First-principles data

compound, symmetry, functional, remark, ΔH_mix relative to AuCu3 (Pm-3m) and AuAg3 (Pm-3m) [meV per atom]
AuCu2Ag, P4/mmm, AM05, doubtful: it includes the strain energy of another functional's geometry, 47.36